DFT results

According to r²SCAN, a (110) film of IrO$_4$Ti (~9 Å slab cut parallel to {100} of the tetragonal parent structure, with Se occupying the outermost O sites) has a mean density of states in a window of roughly ±0.2 eV centred on E$_F$ of 0.441 states/eV per atom.
According to r²SCAN, HfNbCN [P3m1] has a mean density of states in a window of roughly ±0.2 eV centred on E$_F$ of 0.281 states/eV per atom.
At the PBEsol level, a (001) film of Ga$_4$Ir$_2$Sc$_3$ (film thickness ~14 Å, plane indexed on the ordered lattice) shows a mean density of states in a window of roughly ±0.2 eV centred on E$_F$ of 0.577 states/eV per atom.
According to PBEsol, RhCo3 [Pm-3m] has a mean density of states in a window of roughly ±0.2 eV centred on E$_F$ of 1.373 states/eV per atom, a mean Fermi speed of 3.045 10⁵ m/s, a spin polarisation near the Fermi level of -39.01 %, a polycrystalline shear modulus in the Voigt-Reuss-Hill approximation of 111.6 GPa, a Hill-averaged Young's modulus of 287.4 GPa and a stiffness matrix element C11 of 310.4 GPa.
At the r²SCAN level, a (0001) film of AgPd$_2$Sc$_4$ (thickness ≈ 15 Å, indices referred to the ordered cell, Er substituted for the outermost Sc) shows a mean density of states in a window of roughly ±0.2 eV centred on E$_F$ of 1.134 states/eV per atom, a spin polarisation near the Fermi level of -30.42 % and a highest spin magnetic moment among all atomic sites of 2.647 μ_B.
According to PBEsol, the AlAuCaSr (010) surface [Amm2] (4.4 Å slab) (remark: doubtful) has a mean density of states in a window of roughly ±0.2 eV centred on E$_F$ of 0.727 states/eV per atom.
According to PBEsol, the (110) surface of Sc4NbCo5 [P4/mmm] (8.7 Å film) has a mean density of states in a window of roughly ±0.2 eV centred on E$_F$ of 0.839 states/eV per atom, a spin polarisation near the Fermi level of 1.75 % and a highest spin magnetic moment among all atomic sites of 0.228 μ_B.
According to PBEsol, the Ca$_2$GaPd$_2$ (010) surface [C2/c] (5.6 Å slab) has a mean density of states in a window of roughly ±0.2 eV centred on E$_F$ of 0.574 states/eV per atom.